First-principles data

According to LAK on r2SCAN geometries, an In atom (bonded to 6 O; 3.72 Å from the defect) at an O vacancy holding one H (charge +1; as H on metal; the missing O was bonded to 1 In, 1 Ga and 1 Zn; nearest metals Ga at 2.0 Å, Zn at 2.0 Å, In at 2.5 Å, Zn at 3.2 Å and In at 3.4 Å) in amorphous InGaZnO4 (remark: such values missed their lab check, which had only other elements; a learned potential made the glass) has a QCC C_Q for In-115 of 153 MHz.